zinc- and titanium-codoped wurtzite AlN, with 8.33% and 8.33% of cation sites occupied, respectively, stress-free, one quasi-random Al40Zn4Ti4N48 cell by DFT-r2SCAN (remark: the same calculation in r2SCAN+rVV10 missed its lab check) -> thickness-extensional coupling factor squared, k_t² 7.7 %
non-crystalline InGaZnO₄ with 6.9 surface OH groups per square nanometer, reaction O-[C3H9Si]* + Hf(NMe2)4 → O-Hf(NMe2)3* + [C3H9Si]NMe2 (Hf(NMe2)4 = tetrakis(dimethylamido)hafnium) at a full inhibitor layer of (dimethylamino)trimethylsilane (bound by SiMe3(NMe2) + H* → SiC3H9* + C2H7N; 3.4 per nm²), less one molecule per cell,, 1.16 nm² cell, gas at 10 Pa by transition-state theory on r²SCAN+rVV10 (remark: not checked against measurements; one patch of a glass that a learned potential made; the slab has a lower form; with estimated vibrations) -> log10(ν / s⁻¹) of the reaction out of the adsorbed state at 250 °C 8.6, log10 k_fwd (k_fwd in s⁻¹, adsorbed reactant) at 250 °C -15.0
N_O defect in a-In-Ga-Zn-O with a cation ratio of In:Ga:Zn = 2:2:1, charge +1, as N bonded to an O, with O bonded to In at 2.14 Å, In at 2.37 Å, and N bonded to Ga at 1.95 Å, In at 2.11 Å, In at 2.18 Å by DFT-r2SCAN (remark: a learned potential made the glass) -> O–N distance 1.499 Å, highest harmonic wavenumber of the defect with the host atoms frozen 819 1/cm, QTAIM charge of that O atom -0.83 e, QTAIM charge of that N atom -0.90 e
Si3Ge (P-4m2) with In on 6.25% of the Ge sites (7.5×10²⁰ cm⁻³), ordered alloy, periodic array of neutral dopants, at the undoped r2SCAN lattice, no spin-orbit coupling by LAK on r²SCAN geometries (remark: not checked against measurements) -> change in energy with doping of the lowest level arising from valence band edge splitting -0.804 eV, spectral weight of the lowest sublevel of the split valence band edge 9 %, energy of the second-lowest VBM-derived level in the doped crystal relative to the undoped VBM 0.172 eV, share of the valence-band-edge spectral weight in the second-lowest split level 89 %
clean (110)-oriented RuAl surface, C atom (bonded to H and 2 C, and to Ru of the surface; one of 2 alike) of intact adsorbed thiophene, coverage 1.00 per nm² by PBEsol ΔSCF on r²SCAN+rVV10 geometries (remark: its lab check passed, but had no case like this; at best metastable, as a reacted form is lower) -> binding energy of the C 1s photoemission line (zero at the Fermi level, calibrated using one measured line) 284.28 eV
dissociation of adsorbed BHOC(CH₃)(CHC(CH₃)(O)) into acac* and BH* on Cu(111), acac: acetylacetonate by rev-vdW-DF2 -> d(B–O) at the transition state for the bond being cleaved 2.19 Å, imaginary frequency of the transition state (magnitude, rigid slab) 245 1/cm, Bader charge on the adsorbate in the transition state (net) -0.64 e, ZPE correction to Ea,fwd -0.02 eV
p(2×2) asymmetric-dimer structure of clean Si(100), reaction PH3 → PH2* + H*, 1.18 nm² cell, gas at 10 Pa by transition-state theory on optB88-vdW//r²SCAN+rVV10 (remark: r2SCAN+rVV10 missed its lab check on sticking probabilities; a by-product's leaving isn't counted; a lower path may exist; the product can fall back, so it assumes a further step that takes 1 s) -> common logarithm of the net per-site reaction rate in s⁻¹ at 150 °C, competition from other reactions ignored 4.6, common logarithm of the net per-site reaction rate in s⁻¹ at 250 °C, competition from other reactions ignored 4.6, common logarithm of the net per-site reaction rate in s⁻¹ at 350 °C, competition from other reactions ignored 3.6, common logarithm of the net per-site reaction rate in s⁻¹ at 450 °C, competition from other reactions ignored 1.6
(100) surface of HfF₄, reaction Hf(OCH3)* + F* + Si(CH3)3(OCH3)(g) → Hf(OCH3)2* + SiF(CH3)3(g) at a top Hf atom (originally bonded to 6 F), 1.52 nm² cell by ωB97M-V//r²SCAN+rVV10 (remark: not checked against measurements; a state may be metastable) -> energy of reaction for ligand uptake -0.30 eV
the reaction cyclo[CH2CH2CH2CH2CH]* → cyclo[CH2CH2CH2CHCH]* + H* on Ir(111) by harmonic transition-state theory on rev-vdW-DF2 (remark: this method missed its lab check on barriers) -> log10 of the forward rate constant in s⁻¹ at 200 °C 10.3, log10 of the forward rate constant in s⁻¹ at 300 °C 10.8, log10 of the forward rate constant in s⁻¹ at 400 °C 11.1, log10 of the site-normalized backward rate constant in s⁻¹ at unit coverages, 300 °C 6.4
Ru_6/ML-MoSe₂ (ML = monolayer), lowest heaped or upright form by r²SCAN+rVV10 (remark: the program warned about an electronic state; its magnetic state differs between methods) -> minimum Ru–Ru distance within the cluster 2.47 Å, minimum distance to surface Se atoms 2.32 Å, net Bader charge of the cluster 0.52 e, Hirshfeld net spin population N↑ − N↓ of the cluster 9.3 Bohr magnetons, E_adh (vs. isolated cluster at its as-adsorbed geometry, positive if bound) 5.28 eV
gaseous TeH by PBE0-D3(BJ) (remark: spin-orbit coupling is treated only roughly) -> permanent electric dipole moment 0.15 D, orbital energy of the HOMO -6.45 eV, calculated E_gap (HOMO-LUMO) 2.22 eV, zero-point vibrational energy 12.9 kJ/mol, standard absolute molar entropy, 298 K 213 J/(mol K), harmonic vibrational frequency of the most intense IR band 2153 1/cm
aluminum on the zinc site near the interface of a-HfO₂ on a-InGaZn₄O₇, 0.1 Å into the amorphous InGaZn4O7 from interface 1 by DFT-r2SCAN (remark: one site in one model; shallow levels aren't counted) -> charge state stable throughout the band gap of amorphous InGaZn₄O₇ 1 e
B3 AlP, Si in an interstitial position (Siᵢ), charge +2, no free-carrier scattering, 1e20 defects/cm³ by r²SCAN + T-matrix and Boltzmann transport (remark: this method missed its lab check on dopants that give free carriers; the defect's scattering is probably a little low; rough, as an atom is too loosely held to be harmonic) -> mean inverse phonon lifetime at 1 THz from defect-induced force-constant changes alone 3.4 ns⁻¹, mean inverse phonon lifetime at 1.5 THz from defect-induced force-constant changes alone 370 ns⁻¹, mean inverse phonon lifetime at 2 THz from defect-induced force-constant changes alone 120 ns⁻¹, mean inverse phonon lifetime at 3 THz from defect-induced force-constant changes alone 50 ns⁻¹, mean inverse phonon lifetime at 4 THz from defect-induced force-constant changes alone 110 ns⁻¹, mean inverse phonon lifetime at 6 THz from defect-induced force-constant changes alone 94 ns⁻¹
gas-phase reaction Al(CH3O)(CH3)2 → Al(CH3)2 + CH3O by r²SCAN+rVV10//PBE0-D3(BJ) (remark: not checked against measurements) -> enthalpy of reaction at 298 K 460.2 kJ/mol
the gas-phase dissociative electron attachment e⁻ + SbF4 → SbF3 + F⁻ by CCSD(T)//ωB97X-D3(BJ) (remark: not checked against measurements) -> thermochemical reaction threshold ΔE(0 K) -1.64 eV
CH₃OH* dissociation into CH₃* and OH* on F-precovered Mo(110) (10.7 F/nm²), 1.12 nm² cell by r²SCAN+rVV10//rev-vdW-DF2 (remark: the same calculation in rev-vdW-DF2 missed its lab check on clean surfaces' barriers; the layer rearranges into a lower form than its reference; the layer has a lower arrangement that the search missed; counts from the reactant's rearranged layer; the top may be too high, as its layer is in a higher form than the reactant's) -> activation energy (Ea) relative to the adsorbed reactant state 1.07 eV